Task: estimate the r²SCAN-D4//ωB97X-D3(BJ) result for the unimolecular decomposition of InCl2(NH2)(g) to InCl(NH2)(g) and Cl(g) (remark: not checked against measurements).
Answer: bond dissociation energy at 0 K 3.76 eV